Simulation summary

dielectric-dependent r2SCAN hybrid on r2SCAN geometries run on Si (Fd-3m), Mg on Si's site at the 90° Shockley partial, Burgers vector 1/6⟨112⟩, line along ⟨110⟩, glide plane (111), core structure: glide set, with the single-period reconstruction, one defect per 15.4 Å of line (remark: the same calculation in r2SCAN missed its lab check) finished: defect–dislocation interaction energy at EF = Eg/2 above the VBM, attraction counted as positive, charge 0 at the core and -1 in bulk = 1.47 eV
DFT-r2SCAN run on CSi (P6_3mc, #186), Si-site Cu at the Si-core 90° partial (Shockley type, basal plane), 4H polytype, Burgers vector 1/3⟨1-100⟩, line along ⟨11-20⟩, glide plane (0001), core structure: glide set, with the single-period reconstruction, one defect per 12.3 Å of line (remark: this method missed its lab check in Si) finished: defect–dislocation binding energy at EF = EV + 0.51 eV, positive for attraction = 3.27 eV, defect–dislocation binding energy at EF = EV + 2.07 eV, positive for attraction = 2.35 eV
HSE06 on r2SCAN geometries run on InP (F-43m, #216), copper interstitial at the In-core Lomer edge dislocation, Burgers vector 1/2⟨110⟩, line along ⟨110⟩, glide plane (001), core structure: 5/7 ring, one defect per 16.7 Å of line (remark: the same calculation in r2SCAN missed its lab check in Si; includes the potential of a charged line, which depends on the cell; the crystal between the cell's cores is strongly sheared) finished: segregation energy to the dislocation for charge state +1, sign chosen so that positive means attraction = 0.61 eV
HSE06 on r2SCAN geometries run on Ge (Fd-3m), Se on Ge's site at the 30° Shockley partial, Burgers vector 1/6⟨112⟩, line along ⟨110⟩, glide plane (111), core structure: glide set, with its core atoms paired along the line, one defect per 16.1 Å of line (remark: the same calculation in r2SCAN missed its lab check in Si; an electronic state is unsure) finished: defect–dislocation binding energy at EF = EV + 0.11 eV, positive for attraction = 0.46 eV, defect–dislocation binding energy at EF = EV + 0.61 eV, positive for attraction = 1.20 eV
DFT-r2SCAN run on AsGa (F-43m, #216), substitutional Si on the As site at the As core of a Lomer dislocation, Burgers vector 1/2⟨110⟩, line along ⟨110⟩, glide plane (001), core structure: 5/7 ring, one defect per 16.0 Å of line (remark: this method missed its lab check in Si; the clean dislocation would itself be charged; includes the potential of a charged line, which depends on the cell; the crystal between the cell's cores is strongly sheared) finished: segregation energy to the dislocation for charge state -1, sign chosen so that positive means attraction = 0.79 eV
DFT-r2SCAN run on AlN (P6_3mc, #186), Mg interstitial at the perfect 1/3⟨11-20⟩(0001) screw dislocation, Burgers vector 1/3⟨11-20⟩, line along ⟨11-20⟩, core structure: shuffle set, in the middle of a six-membered ring, one defect per 12.4 Å of line (remark: this method missed its lab check in Si; the core shifts or is rebuilt, so it depends on the defects' spacing) finished: defect–dislocation interaction energy at EF = Eg/2 above the VBM, attraction counted as positive, charge +1 at the core and +2 in bulk = 2.33 eV, segregation energy to the dislocation for charge state +2, sign chosen so that positive means attraction = 1.51 eV, segregation energy to the dislocation for charge state +1, sign chosen so that positive means attraction = 4.72 eV, segregation energy to the dislocation for charge state 0, sign chosen so that positive means attraction = 5.94 eV, segregation energy to the dislocation for charge state -2, sign chosen so that positive means attraction = 6.77 eV
HSE06 on r2SCAN geometries run on GaN (P6_3mc, #186), Co substituting for Ga at a mixed (a+c) threading dislocation, slip vector 1/3⟨11-23⟩, slip plane (1-100), line sense [0001], minimum-energy core found, single defect in a cell 10.4 Å long along the line (remark: the same calculation in r2SCAN missed its lab check in Si; may not be converged with the cell's size) finished: defect–dislocation interaction energy at EF = Eg/2 above the VBM, attraction counted as positive, charge 0 at the core and -1 in bulk = 1.06 eV, segregation energy to the dislocation for charge state +1, sign chosen so that positive means attraction = 1.79 eV, segregation energy to the dislocation for charge state 0, sign chosen so that positive means attraction = 1.18 eV, segregation energy to the dislocation for charge state -1, sign chosen so that positive means attraction = 0.86 eV
HSE06 on r2SCAN geometries run on AlSb (F-43m), interstitial Zn at the Sb core of the 30° Shockley partial, Burgers vector 1/6⟨112⟩, line along ⟨110⟩, glide plane (111), core structure: glide set, with its core atoms paired along the line, one defect per 17.5 Å of line (remark: the same calculation in r2SCAN missed its lab check in Si) finished: defect–dislocation binding energy at EF = EV + 0.14 eV, positive for attraction = 0.74 eV, defect–dislocation binding energy at EF = EV + 1.01 eV, positive for attraction = 1.44 eV
DFT-PBEsol run on Nb (Im-3m, #229), 1/2⟨111⟩ edge dislocation with an He interstitial, 1/2⟨111⟩(110) slip system, dislocation line along ⟨112⟩, one defect every 8.0 Å along the dislocation (remark: the same calculation in r2SCAN missed its lab check in other metals) finished: Eb to the dislocation, positive if attractive = 0.54 eV
HSE06 on r2SCAN geometries run on ZnO (P63mc), As on O's site at the perfect basal screw dislocation, Burgers vector 1/3⟨11-20⟩, line along ⟨11-20⟩, core structure: shuffle set, in the middle of a six-membered ring, one defect per 12.9 Å of line (remark: the same calculation in r2SCAN missed its lab check in Si; the core shifts or is rebuilt, so it depends on the defects' spacing) finished: defect–dislocation binding energy at EF = EV + 0.03 eV, positive for attraction = 3.05 eV, defect–dislocation binding energy at EF = EV + 2.46 eV, positive for attraction = 1.18 eV
HSE06 on r2SCAN geometries run on GaP (F-43m, #216), hydrogen interstitial at the P-core 30-degree Shockley partial, Burgers vector 1/6⟨112⟩, line along ⟨110⟩, glide plane (111), core structure: glide set, with its core atoms paired along the line, one defect per 15.4 Å of line (remark: the same calculation in r2SCAN missed its lab check in Si; includes the potential of a charged line, which depends on the cell) finished: defect–dislocation binding energy at EF = EV + 0.36 eV, positive for attraction = 0.32 eV, defect–dislocation binding energy at EF = EV + 1.34 eV, positive for attraction = 2.12 eV